DFT results

1. La₂YInO in P4/mmm, #123: r²SCAN+rVV10 optical dielectric constant (real part, 633 nm) -7.4, imaginary part of the dielectric function at 633 nm 18
2. In2SbAs in P-4m2: r²SCAN+rVV10 optical dielectric constant (real part, 633 nm) 13, imaginary part of the dielectric function at 633 nm 11
3. La₂YScP₄ in P2/m, #10: r2SCAN optical dielectric constant (real part, 633 nm) 8.2, imaginary part of the dielectric function at 633 nm 9.3
4. In₃Sb₂ in P-3m1, #164: r²SCAN+rVV10 optical dielectric constant (real part, 633 nm) -8.7, imaginary part of the dielectric function at 633 nm 35
5. Mg₂Zn₃Al in R-3m, #166: r2SCAN optical dielectric constant (real part, 633 nm) -30, imaginary part of the dielectric function at 633 nm 27
6. LuPt₂Si₂ in I4/mmm, #139: r2SCAN optical dielectric constant (real part, 633 nm) -4.0, imaginary part of the dielectric function at 633 nm 13
7. Sr₂Pd₆P in C2/m, #12: r2SCAN optical dielectric constant (real part, 633 nm) -0.93, imaginary part of the dielectric function at 633 nm 15
8. HoNiGa4 in Cmcm: r2SCAN optical dielectric constant (real part, 633 nm) -3.2, imaginary part of the dielectric function at 633 nm 28
9. La₅NiZn₄ in P4/mmm, #123: r2SCAN optical dielectric constant (real part, 633 nm) -3.4, imaginary part of the dielectric function at 633 nm 21
10. Y₃NiSn₇ in Amm2, #38: r2SCAN optical dielectric constant (real part, 633 nm) -5.8, imaginary part of the dielectric function at 633 nm 24
11. La₂Al₃ in Fdd2, #43: r2SCAN optical dielectric constant (real part, 633 nm) -2.9, imaginary part of the dielectric function at 633 nm 25
12. LaNi₆Sn₆ in Immm, #71: r2SCAN optical dielectric constant (real part, 633 nm) 2.7, imaginary part of the dielectric function at 633 nm 19
13. Sr₂Ni₂As₂N in C2/m, #12: r2SCAN optical dielectric constant (real part, 633 nm) -2.7, imaginary part of the dielectric function at 633 nm 5.9
14. ZrCrB in P4/nmm, #129: r2SCAN optical dielectric constant (real part, 633 nm) -2.9, imaginary part of the dielectric function at 633 nm 30
15. CaBe2Ge2-type PrNi₂As₂: r2SCAN optical dielectric constant (real part, 633 nm) 2.7, imaginary part of the dielectric function at 633 nm 17
16. Y₂Ir₂Si in C2/c, #15: r2SCAN optical dielectric constant (real part, 633 nm) 0.41, imaginary part of the dielectric function at 633 nm 15
17. Ag₄SnTe₅ in I4/m, #87: r²SCAN+rVV10 optical dielectric constant (real part, 633 nm) -3.8, imaginary part of the dielectric function at 633 nm 11
18. La₃Mg₂Co in Cmmm, #65: r2SCAN optical dielectric constant (real part, 633 nm) -8.7, imaginary part of the dielectric function at 633 nm 19
19. TaNb3In in C2/m: r2SCAN optical dielectric constant (real part, 633 nm) -1.4, imaginary part of the dielectric function at 633 nm 28
20. ZrIrAl in Amm2, #38: r2SCAN optical dielectric constant (real part, 633 nm) -1.9, imaginary part of the dielectric function at 633 nm 23
21. Sr₂Zn₄GaSn₃ in P-4m2, #115: r2SCAN optical dielectric constant (real part, 633 nm) 8.3, imaginary part of the dielectric function at 633 nm 22
22. Sc₃RhIn₂Al₃ in P-62m, #189: r2SCAN optical dielectric constant (real part, 633 nm) 0.65, imaginary part of the dielectric function at 633 nm 20
23. Y6BiSe3S2 in C2/m: r2SCAN optical dielectric constant (real part, 633 nm) -2.6, imaginary part of the dielectric function at 633 nm 4.7
24. PdCu₃Zn₄ in P4/mmm, #123: r2SCAN optical dielectric constant (real part, 633 nm) -16, imaginary part of the dielectric function at 633 nm 2.4